First-principles data

At the HSE06 level, NaZnP (P-6m2, hexagonal) shows a calculated direct gap Eg,dir of 1.582 eV, a shear modulus (VRH average) of 20.72 GPa, a VRH Young's modulus of 53.65 GPa, a second-order elastic constant C11 of 143.8 GPa, a second-order elastic constant C12 of 53.38 GPa and a second-order elastic constant C13 of 3.45 GPa.
At the HSE06 level, SbVO4 (I41/a, tetragonal) shows a calculated direct gap Eg,dir of 2.222 eV and a median optical excitation energy of 5.314 eV.